{"compound": "TaSe5", "space_group": "Cmcm", "system": "-1% biaxial strain in the (100) plane", "method": "r2SCAN+D3(BJ)", "average DOS within approximately ±0.4 eV of the Fermi level [states/eV per atom]": 0.340, "total energy per atom referenced to zero strain [meV per atom]": 1.002, "average of the two in-plane principal stresses (tension taken as positive) [GPa]": -0.709}
{"compound": "monoclinic Ca2Sc3Se6", "space_group": "C2/m", "system": "keeping the Ca2Sc3S6 lattice", "method": "DFT (PBEsol)", "average DOS within approximately ±0.4 eV of the Fermi level [states/eV per atom]": 0.246, "shear modulus (VRH average) [GPa]": 49.04, "Young's modulus (Voigt–Reuss–Hill average) [GPa]": 124.8, "Voigt-Reuss-Hill Poisson ratio ν_VRH": 0.272, "longitudinal acoustic velocity (polycrystalline average) [km/s]": 5.582, "polycrystalline shear wave velocity [km/s]": 3.123}
{"compound": "monoclinic CoNi2Pt3Al6", "space_group": "Pm", "system": "keeping the CoNi2Cu3Al6 lattice", "method": "r2SCAN meta-GGA", "average DOS within approximately ±0.4 eV of the Fermi level [states/eV per atom]": 0.336, "spin polarisation in the vicinity of the Fermi level [%]": -8.11, "largest local spin magnetic moment μ_spin [μ_B]": 1.096}
{"compound": "monoclinic Fe6InGa3Al2", "space_group": "Cm", "method": "DFT (PBEsol)", "average DOS within approximately ±0.4 eV of the Fermi level [states/eV per atom]": 1.047, "spin polarisation in the vicinity of the Fermi level [%]": -63.86, "largest local spin magnetic moment μ_spin [μ_B]": 1.795}